Computed values

formula  system  theory  remark  result
a 5-layer stack of BN in Ab Bc Ab Bc Cb stacking  sites lettered from the bottom, anions in capitals  optB86b-vdW  not checked against measurements  interlayer distance between the facing atomic planes of layers 1 and 2 from the bottom 3.258 angstrom; interlayer distance between the facing atomic planes of layers 2 and 3 from the bottom 3.247 angstrom; interlayer distance between the facing atomic planes of layers 3 and 4 from the bottom 3.248 angstrom; interlayer distance between the facing atomic planes of layers 4 and 5 from the bottom 3.275 angstrom
5-layer stack of WSe2 in AbA BcB CbC BcB CbC stacking  sites labeled bottom to top, uppercase for anions and lowercase for cations  r²SCAN+rVV10  -  interlayer distance between the facing atomic planes of layers 1 and 2 from the bottom 3.281 angstrom; interlayer distance between the facing atomic planes of layers 2 and 3 from the bottom 3.260 angstrom; interlayer distance between the facing atomic planes of layers 3 and 4 from the bottom 3.261 angstrom; interlayer distance between the facing atomic planes of layers 4 and 5 from the bottom 3.268 angstrom
5-layer stack of MoS2 in AbA CaC BcB CaC AcA stacking  sites labeled bottom to top, uppercase for anions and lowercase for cations  r²SCAN+rVV10  -  interlayer distance between the facing atomic planes of layers 1 and 2 from the bottom 3.101 angstrom; interlayer distance between the facing atomic planes of layers 2 and 3 from the bottom 3.092 angstrom; interlayer distance between the facing atomic planes of layers 3 and 4 from the bottom 3.092 angstrom; interlayer distance between the facing atomic planes of layers 4 and 5 from the bottom 3.119 angstrom
a 5-layer stack of WS2 in AbA BcB CbC AcA CaC stacking  sites lettered from the bottom, anions in capitals  DFT (LDA)  not checked against measurements  interlayer distance between the facing atomic planes of layers 1 and 2 from the bottom 2.936 angstrom; interlayer distance between the facing atomic planes of layers 2 and 3 from the bottom 2.951 angstrom; interlayer distance between the facing atomic planes of layers 3 and 4 from the bottom 2.942 angstrom; interlayer distance between the facing atomic planes of layers 4 and 5 from the bottom 2.949 angstrom
stack of MoSe2, WSe2 and WSe2 (bottom to top) in AbA BcB CaC stacking  stacking notation starts at the bottom, capitals mark anions, common in-plane lattice imposed on the layers  DFT (LDA)  not checked against measurements  interlayer distance between the facing atomic planes of layers 1 and 2 from the bottom 3.065 angstrom; interlayer distance between the facing atomic planes of layers 2 and 3 from the bottom 3.083 angstrom